First-principles data

r²SCAN+rVV10 gives BiSbCI2 (space group P3m1) a density of 7.18 g/cm³, an energy above competing phases of 807 meV/atom, a cohesive energy of 2.66 eV/atom and a states at Fermi level of 0.06 per eV per atom.

r2SCAN predicts that Li3Ba (space group P-3m1) has a formation energy of 0.03 eV/atom.

r2SCAN predicts that Sc3Rh2Ir (space group P-3m1) has a phonon-limited resistivity at 300 K along the best direction in r2SCAN of 4.08 μΩ cm, a ratio of the highest to the lowest resistivity by direction in r2SCAN of 1.02, a phonon-limited resistivity at 77 K by Ziman's formula in r2SCAN of 0.58 μΩ cm, a rise of the phonon-limited resistivity with temperature at 300 K in r2SCAN of 0.37 % per K, a Drude lifetime of the electrons at 300 K of 67.7 fs and a plasma energy in r2SCAN of 4.19 eV.

r2SCAN predicts that NaAuF4 (sodium tetrafluoroaurate) (space group I4/mcm) (gap: HSE06, wavelength: 589, thickness: 500) has a theoretical Kane energy of the transition across the least direct gap of 0.00 eV.

r²SCAN+D4 gives HfAsI (space group P21/m) (no spin) a theoretical band gap of 1.03 eV.

r2SCAN gives BaLaF5 (space group R3m) a formation energy of -4.32 eV/atom.

PBEsol gives AlB2-type silver diboride a theoretical band gap of 0.00 eV.

r²SCAN+rVV10 gives ZnGa2Se4 (zinc gallium selenide) (space group P2_1/m) a density of 5.30 g/cm³ and a cohesive energy of 3.33 eV/atom. When ZnGa2Se4 (phase not stated) is measured, the density is 5.21 g/cm³ (structure assignment uncertain).

derived from perturbation theory for the dielectric response (r²SCAN) gives β-hafnium nitride iodide a birefringence within the layers of 0.000.

PBE gives YPd2As2 (space group I4/mmm) a volume of 18.9 Å³/atom.

PBEsol gives Y3MgN (space group Pm-3m) a volume of 22.4 Å³/atom.

the Bethe-Salpeter equation (on r²SCAN's bands) predicts that Cs2U2O7 (space group C2/m) has a total oscillator strength of the first bright exciton of 0.52 per nm³, a height of the lowest singlet exciton above the lowest triplet of 640.9 meV, a binding energy of the lowest singlet exciton by the Bethe-Salpeter equation of 1.287 eV and a height of the first bright exciton above the lowest singlet of 354 meV.